Simulation summary

Task: estimate the r2SCAN result for In2TiO5 in Cmcm.
Answer: hole mass along the a-axis 1.2 m_0, effective hole mass along the crystallographic c axis 1.3 m_0 and m*_h,b 9.8 m_0